{"formula": "iPrOH adsorbed on bare Ta(110)", "case": "0.81 intact molecules per nm²", "xc": "r2SCAN+rVV10", "remark": "at best metastable, as a reacted form is lower in r2SCAN+rVV10", "d_min(O_ads-Ta_surf) [Å]": 2.36, "maximum adsorption-induced C–O bond length change [Å]": 0.073, "maximum adsorption-induced O–H bond length change [Å]": 0.017, "largest Δr(C–C) upon adsorption [Å]": -0.014}
{"formula": "CH3OH adsorbed on the N-terminated (10-11) surface of ε-TaN", "xc": "rev-vdW-DF2", "d_min(O–Ta), adsorbate O to surface Ta [Å]": 2.20, "longest C-H bond length in the adsorbate [Å]": 1.10, "adsorbate C–O bond length [Å]": 1.45, "adsorbate O–H bond length [Å]": 0.99}